monoclinic ZrO2 in P21/c, Ca on Zr's site next to F on O's site, charge 0, spin 1/2, on the O site with 3 Zr at a mean 2.09 Å, about C1 symmetry, nucleus: Zr with 7 O at 2.05 to 2.27 Å, 3.24 Å from the atom with the most spin by PBEsol on HSE06 geometries (remark: this charge is never the stable one; the isotropic part is numerically unsure by about 3 MHz; the isotropic part lacks core polarization) → isotropic hyperfine parameter a for zirconium-91 3.64 MHz
hafnium zirconate (HfZrO₄) in Pc, #7, tungsten–vacancy complex (W_Hf–Va_O), polar orthorhombic phase, Hf and Zr in alternate (001) planes, charge 0, spin 1, on the O site with 2 Hf and 2 Zr at a mean 2.19 Å, about C1 symmetry, nucleus: Zr with 6 O at 2.04 to 2.36 Å, 3.3 Å from the atom with the most spin by HSE06 (remark: hardly checked against measurements for such a metal; the isotropic part is numerically unsure by about 3 MHz; the isotropic part lacks core polarization) → isotropic hyperfine parameter a for zirconium-91 6.84 MHz
α-quartz silicon(IV) oxide in P3₂21, #154, fluorine–zirconium complex (F_O–Zr_Si), charge 0, spin 1/2, about C1 symmetry, nucleus: Zr with 3 O at 1.92 to 1.95 Å and 1 F at 2.24 Å, part of the defect and with the most spin by HSE06 (remark: hardly checked against measurements for such a metal; this charge is never the stable one; much of the isotropic part may be the PAW potential's error; the isotropic part is numerically unsure by about 3 MHz; the orbital term is left out, and may be large; the isotropic part lacks core polarization) → isotropic hyperfine parameter a for zirconium-91 -344 MHz
monoclinic hafnium(IV) oxide, tungsten–zirconium complex (W_Hf–Zr_Hf), charge +1, spin 1/2, about C1 symmetry, nucleus: Zr with 7 O at 2.04 to 2.29 Å, part of the defect, 3.45 Å from the atom with the most spin by HSE06 (remark: hardly checked against measurements for such a metal; the isotropic part is numerically unsure by about 3 MHz; the isotropic part lacks core polarization) → isotropic hyperfine parameter a for zirconium-91 -1.57 MHz
zircon-type ZrSiO₄, nitrogen–nitrogen complex (N_O–N_O), charge +1, spin 1/2, about C1 symmetry, nucleus: Zr with 6 O at 2.06 to 2.42 Å and 2 N at 2.16 to 2.25 Å, 2.16 Å from the atom with the most spin by HSE06 (remark: a lower, rearranged state exists; the isotropic part is numerically unsure by about 3 MHz; the isotropic part lacks core polarization) → isotropic hyperfine parameter a for zirconium-91 8.65 MHz
sapphire (aluminum(III) oxide), zinc–zirconium complex (Zn_Al–Zr_Al), charge +1, spin 1/2, about C1 symmetry, nucleus: Zr with 6 O at 1.96 to 2.19 Å, part of the defect, 4.28 Å from the atom with the most spin by PBEsol on HSE06 geometries (remark: the isotropic part is numerically unsure by about 3 MHz; the isotropic part lacks core polarization) → isotropic hyperfine parameter a for zirconium-91 0.36 MHz